DFT results

formula & system & functional & bond length from Mo to the ligand's alcohol O [Å] & Mo–O(carboxyl) distance [Å] & bond distance between molybdenum and the oxo oxygen [Å] & Mo–O(hydroxide) bond distance [Å] & Mo–O distance to the aqua ligand [Å] \\
\hline
[MoO₂(C₄H₃O₆)(OH)(H₂O)]2- (solvent: water) & distorted octahedral, singlet, ligand bound by 1 alcohol O and 1 carboxyl O, protonated at alcohol O; ligand, in any protonation state: L-tartrate & B3LYP-D4/C-PCM with no outer waters & 1.939 & 2.199 & 1.718 & 1.933 & 2.489 \\